Calculated properties

compound	space group	theory	average interband ε₂ between 800 and 2500 nm
Hf2AuAl2	P4/mbm, no. 127	DFT-r2SCAN	22
BaRuSi	Cmcm	r²SCAN+rVV10	17
La2Ru	C2/m, no. 12	r²SCAN+rVV10	40
LiCuAu2	P4/mmm, no. 123	DFT-r2SCAN	39
CaScP	I4/mmm, no. 139	DFT-r2SCAN	8.5
La2Rh5InSi2	P4/mbm, no. 127	DFT-r2SCAN	27
ordered IrGa0.2Al0.8	P4/mmm, no. 123	DFT-r2SCAN	25
Ni4Pt5Zn	P4/mmm, no. 123	DFT-r2SCAN	42